{"formula": "Ge1 Sb1 Ti6", "sg": "Pm-3", "xc": "HSE06", "calculated band gap [eV]": 0.00}